DFT results

At the DFT-LDA level, rhombohedral Zn3InAlO6 (space group R3m) shows a V/N of 11.1 Å³/atom.